Simulation summary

Ta$_2$CuCS$_2$ [P3m1] | TPSS | cell volume per atom: 14.7 Å3/atom
Sr$_2$Ag$_3$In [Cm], at a pressure of 2 GPa | vdW-DF2 | cell volume per atom: 28.1 Å3/atom
chalcopyrite magnesium silicon arsenide, ε$_{biax}$ = +3% in the (001) plane, all other strains zero | SevenNet-l3i5+D3(BJ) (machine-learned potential) | strain energy per atom: 18.21 meV per atom | mean in-plane normal stress in the tension-positive convention: 3.966 GPa
TiTe (titanium monotelluride) [Pnma], at the lattice parameters of ZrTe | PBEsol+SOC | density of states within about 0.4 eV of the Fermi energy: 0.868 states/eV per atom